DFT results

Crystal  Space group  Functional  ρ × λ (worst axis) [×10⁻¹⁶ Ω m²]
Y2Ni4CuGe3  #115  r2SCAN meta-GGA  16.8
Sr2Rh3ZnSb4  P-4m2  r2SCAN meta-GGA  44.4
LaY5Se6  #12  r2SCAN meta-GGA  13.6
Ag3PdBr6Cl2  #12  r2SCAN+rVV10  96.7